According to GGA-PBEsol, the point defect Te_Cu in chalcopyrite-type CuN2P (1 in every 8 substituted) (remark: doubtful) has a substitution energy of 5.9 eV.

At the PET-OMAD-S (machine-learned potential) level, Rb substituting for Ba (6-fold site) in Ba2Ca2PBiO in I4mm (1 in 10) shows a substitution energy of 1.6 eV.

According to DFT-LDA, the point defect Pt_Pd in PdSe2 in P2_1/c (1 in every 12 substituted) (remark: doubtful: it includes the strain energy of another functional's geometry) has a substitution energy of 0.3 eV.

According to AM05, Lu substituting for Sc in SrSc2O4 in Cmcm (1 in 12) (remark: doubtful: it includes the strain energy of another functional's geometry) has a substitution energy of 0.2 eV.

At the optB88-vdW level, the point defect Zn_In (site 2 of 2) in AuIn3Pd12 in P4/mmm (1 in every 6 substituted) (remark: doubtful: it includes the strain energy of another functional's geometry) shows a substitution energy of 0.4 eV.

According to vdW-DF, the point defect Li_Au in Au2Nb in Cmcm (1 in every 24 substituted) (remark: doubtful: it includes the strain energy of another functional's geometry) has a substitution energy of -0.1 eV.

According to r²SCAN, Sn substituting for Ga in Ir3Ga2Al in P4/mmm (1 in 8) has a substitution energy of 1.4 eV.

At the GGA-PBEsol level, the point defect Ni_V in zircon-type O4VY (1 in every 8 substituted) (remark: doubtful) shows a substitution energy of 9.1 eV.

According to r²SCAN, Na substituting for Nb in NbIr in P4/mmm (1 in 16) has a substitution energy of 2.8 eV.

At the HSE06+D3(BJ) level, the point defect P_S (next to 2 Pt and 1 Zr) in Pt3S3Se5Zr in Pm (1 in every 6 substituted) (remark: doubtful: it includes the strain energy of another functional's geometry) shows a substitution energy of 1.5 eV.

According to WC, the point defect Ir_S in InS in Pnnm (1 in every 16 substituted) (remark: doubtful: it includes the strain energy of another functional's geometry) has a substitution energy of 2.7 eV.

At the r2SCAN+rVV10 level, the point defect Pb_Al in L21 AlAu2Sc (1 in every 8 substituted) shows a substitution energy of 0.9 eV.

According to r²SCAN, the point defect Sr_Ca in Al4CaIrSi2 in P4/mmm (1 in every 4 substituted) has a substitution energy of -0.1 eV.

At the r²SCAN level, the point defect Sc_Nb (site 1 of 2) in C4HfNb3 in Cmmm (1 in every 12 substituted) shows a substitution energy of -0.6 eV.

At the GGA-PBEsol level, the point defect As_Te (next to 3 Sb) in a sheet of SbScSe2Te (1 in every 6 substituted) shows a substitution energy of 0.5 eV.

According to GGA-PBEsol, the point defect Sn_Ge (site 1 of 2) in BiGe5La8 in I-4 (1 in every 10 substituted) has a substitution energy of 0.2 eV.